DFT results

We ran DFT-r2SCAN on interstitial C at the coincidence interface of B20 CoSi(001) with TiN(001) (one solute per 0.77 nm² of interface, lattice-matched at 4:9 surface cells with a 0° twist, mismatch strain of -2.4% and -2.4% taken up by TiN) (remark: not checked against measurements; an idealized interface, with no sites tried inside the TiN; r2SCAN probably overstates its magnetism; the host has moments that may be an artifact; the interface was relaxed in a higher electronic state) and found that its most negative segregation energy from an interstitial site in bulk CoSi (negative if segregation is favoured) is -3.05 eV. When Nb_{Mo}-H_{i} in 2H-MoS2 (2H polytype, at the measured lattice, charge 0, atom: S with 2 Mo at 2.41 Å and 1 Nb at 2.43 Å, 2.4 Å from the defect) is calculated with PBEsol ΔSCF on r2SCAN geometries (remark: such values missed their lab check, which had only other elements), the S 2p core-level shift relative to the perfect crystal is -0.28 eV. We ran DD-r2SCAN on the point defect S_{O} in alpha-Al2O3 (space group R-3c) (most stable configuration of each charge state) (remark: not checked against measurements) and found that its Ω_rel at q = 0 is 13.6 Å³, its formation energy sensitivity to equibiaxial tensile strain in the (001) plane for the defect with charge 0, ∂E_form/∂ε is -372 meV/%, its lowest slope of formation energy vs. tensile strain among defect orientations, uniaxial stress along [100], charge 0 is -132 meV/% and its strain sensitivity of the defect formation energy under [100] uniaxial tensile stress, signed maximum over orientations (q = 0) is -130 meV/%. We ran PBEsol on r2SCAN geometries on vacancy-assisted Ir migration in trigonal Al3Ni2 (space group P-3m1) (Al-site substitutional–vacancy pair, vacancy also on the Al site) (remark: not checked against measurements; activation energies built on it missed their lab check) and found that its activation energy for migration within the (001) plane is 1.61 eV, its upper limit on the migration energy for diffusion in all three dimensions is 1.95 eV and its E_saddle,max (solute hops) − E_min (solute–vacancy pair) is 1.61 eV. We ran HSE06 on r2SCAN geometries on an O atom (bonded to 3 In and 1 Zn; 2.27 Å from the defect) at interstitial H (charge +1; as a hydroxyl; nearest metals Zn at 2.4 Å, In at 2.6 Å, Zn at 2.8 Å, In at 2.9 Å and In at 2.9 Å) in amorphous indium zinc oxide with an atomic In:Zn ratio of 2:1 (remark: such values missed their lab check; a learned potential made the glass) and found that its ¹⁷O NMR quadrupolar coupling parameter C_Q is 2.18 MHz. We ran DFT-HSE06 on C_{Si}-Hf_{Si} in β-Si3N4 (q = +1, S = 1/2, approximately C1 symmetry) and found that its total spin population on the C atoms is 0.00 electrons, its total spin population on the Hf atoms is -0.01 electrons, its total spin population on the N atoms is 0.98 electrons and its total spin population on the Si atoms is 0.02 electrons. When the ligand transfer F* + HCOOH → HCOO* + HF, which hands HCOO to a top In atom (originally bonded to 6 F) on InF3 surface with (01-12) orientation (surface unit cell of 1.17 nm²) is calculated with RPBE//r2SCAN+rVV10 (remark: r2SCAN+rVV10 missed its lab check on barriers; a lower path may exist; the barrier may be largely the molecule's release from another site; the product has a lower form), the overall energy barrier, desorption included (largest energy rise from any state to any later state) is 1.24 eV. When the reaction Si-O + H2 → Si-H + H-O of one molecule with one Si-O bond in amorphous ZrSiO4 (at one 1.65 Å bond picked as typical, with the attacked Si bonded to 4 O, and the leaving O to 1 Si and 2 Zr at angles of 98° and 139° to the bond) is calculated with rev-vdW-DF2 on r2SCAN+rVV10 geometries (remark: barely checked against measurements; a learned potential made the glass; probably about 0.2 eV too low, to judge by coupled cluster on molecules; the search is unsure in glasses with a metal; includes the molecule's move from another atom, where it may react more easily; the attacked bond doesn't fully break), the barrier height from the molecule's lowest-energy configuration adjacent to the bond is 2.19 eV.